Simulation summary

Calculations on an O vacancy in amorphous Ga-Zn oxide (Ga:Zn = 5:1) (174-atom sample no. 7) with HSE06 + transition-state theory with r2SCAN prefactors (remark: a learned potential made the glass; not checked against measurements) yield a log10 of the diffusion pre-exponential factor D_0 in cm²/s, charge state +2, 100 to 400 °C of -1.9.
Calculations on O-vacancy defect in an a-Ga-Zn-O film composition of Ga:Zn = 1:5 (atomic) (number of atoms: 150, sample index: 5) with DD-PBE0 + transition-state theory with r2SCAN prefactors (remark: a learned potential made the glass; not checked against measurements) yield a log10 of the diffusion pre-exponential factor D_0 in cm²/s, charge state +2, 100 to 400 °C of -1.2.
Calculations on an O vacancy in amorphous In-Ga oxide (In:Ga = 2:1) (180-atom sample no. 8) with HISS + transition-state theory with r2SCAN prefactors (remark: a learned potential made the glass; not checked against measurements) yield a log10 of the diffusion pre-exponential factor D_0 in cm²/s, charge state +2, 100 to 400 °C of -0.6.